Computed values

With PBEsol+SOC, we obtain for MgPtCuSn in F-43m an enthalpy of formation of -0.4 eV atom⁻¹.